Holes in niobium tetrabromide (NbBr4) in C2/m was studied in r²SCAN+SOC (remark: The undoped crystal's own electrons and holes change the coefficient by 10 μV/K or more up to 10¹⁸ per cm³ at 600 K and up to 10¹⁹ at 900 K, and the second set's often at heavier doping and lower temperature too. Those values, of which some even have their sign reversed, hang on the gap, and on giving electrons and holes the same relaxation time. r2SCAN usually makes a gap too narrow. HSE06 gives these bands a gap of 1.75 eV; The holes are so heavy that they may hop rather than move in bands, which the calculation assumes), where its Seebeck coefficient at 900 K (doping 1e+18 per cm³) equals -479 μV/K, its Seebeck coefficient at 900 K (doping 1e+19 per cm³) equals 239 μV/K, its Seebeck coefficient at 900 K (doping 1e+20 per cm³) equals 398 μV/K and its Seebeck coefficient at 900 K (doping 1e+21 per cm³) equals 202 μV/K.

Within r²SCAN+SOC, holes in PtBa5Se4 in I4/mmm (remark: The undoped crystal's own electrons and holes change the coefficient by 10 μV/K or more up to 10¹⁸ per cm³ at 900 K, and the second set's often at heavier doping and lower temperature too. Those values hang on the gap, and on giving electrons and holes the same relaxation time. r2SCAN usually makes a gap too narrow. HSE06 gives these bands a gap of 1.75 eV) is found to have a Seebeck coefficient at 900 K (doping 1e+18 per cm³) of 767 μV/K, a Seebeck coefficient at 900 K (doping 1e+19 per cm³) of 592 μV/K, a Seebeck coefficient at 900 K (doping 1e+20 per cm³) of 394 μV/K and a Seebeck coefficient at 900 K (doping 1e+21 per cm³) of 206 μV/K.